Computed values

We ran r²SCAN on oxygen-site nitrogen paired with hafnium-site magnesium (NO–MgHf) in m-hafnium(IV) oxide and found that its association energy (> 0 is attractive) for (Mg$_\text{Hf}$–N$_\text{O}$)$^{+2}$ formed from Mg$_\text{Hf}^{0}$ + N$_\text{O}^{+2}$ is 3.28 eV, its association energy (> 0 is attractive) for (Mg$_\text{Hf}$–N$_\text{O}$)$^{0}$ formed from Mg$_\text{Hf}^{-2}$ + N$_\text{O}^{+2}$ is 1.74 eV and its association energy (> 0 is attractive) for (Mg$_\text{Hf}$–N$_\text{O}$)$^{-3}$ formed from Mg$_\text{Hf}^{-2}$ + N$_\text{O}^{-1}$ is -0.71 eV. We ran HSE06 on aluminum-site zirconium paired with aluminum-site germanium (ZrAl–GeAl) in alpha-aluminum(III) oxide and found that its association energy (> 0 is attractive) for (Ge$_\text{Al}$–Zr$_\text{Al}$)$^{+2}$ formed from Ge$_\text{Al}^{+1}$ + Zr$_\text{Al}^{+1}$ is -0.36 eV, its association energy (> 0 is attractive) for (Ge$_\text{Al}$–Zr$_\text{Al}$)$^{0}$ formed from Ge$_\text{Al}^{-1}$ + Zr$_\text{Al}^{+1}$ is 1.50 eV, its association energy (> 0 is attractive) for (Ge$_\text{Al}$–Zr$_\text{Al}$)$^{-1}$ formed from Ge$_\text{Al}^{-1}$ + Zr$_\text{Al}^{0}$ is 0.93 eV and its association energy (> 0 is attractive) for (Ge$_\text{Al}$–Zr$_\text{Al}$)$^{-2}$ formed from Ge$_\text{Al}^{-1}$ + Zr$_\text{Al}^{-1}$ is 1.38 eV.